monoclinic CdZn2O3 (#8), uniaxial strain ε = -1.5% along [100]; HSE06@PBE; calculated bandgap 1.79 eV